DFT results

When magnesium migration along a Σ5 [001](210) symmetric tilt grain boundary of bcc-Mo is calculated with RPBE (remark: the same calculation in r2SCAN missed its lab check; may depend on the cell's width), the vacancy-mediated migration barrier of substitutional Mg on Mo sites along [001], as an Mg–vacancy pair is 2.24 eV, the vacancy-mediated migration barrier of substitutional Mg on Mo sites along [1-20], as an Mg–vacancy pair is 2.65 eV and the Em(Mg_i) along [1-20], interstitial or interstitialcy is 1.84 eV.